hexagonal NaSiP (space group P63mc, no. 186) by r2SCAN+rVV10 => formation energy -0.3 eV/atom